First-principles data

formula  space group  system  method  result
monoclinic Ag2Al2SeS3  C2  -  MS2  V/N 21.8 Å³ per atom
ScAuAg  I4mm  +2% uniaxial strain along [110], other dimensions held  WC  DOS near EF (about ±0.2 eV) 0.389 states/eV per atom; ⟨vF⟩ 5.335 10⁵ m/s
trigonal Tl7InS4  P3m1  -  DFT-HSE06  calculated Eg 0.74 eV
MgNi2AuN  P4/mmm  -  DFT-r2SCAN  V/N 12.0 Å³ per atom
tetragonal Ta2Sn  I4/mmm  -  DFT-HSE06  min. optical phonon freq. at Γ (imag. as negative) 154.4 cm⁻¹
Ba2Ta2Se2OF2  I4/mmm  on the lattice of Ba2V2Se2OF2  DFT-r2SCAN  mean NN distance 2.486 Å; mean distance between the tantalum site and the 2 closest atoms 2.143 Å
orthorhombic NbV2Mn3Al6  Imm2  -  DFT-PBEsol  K0 176 GPa
Ru3Sb2  P-3m1  -  MS0  V/N 17.5 Å³ per atom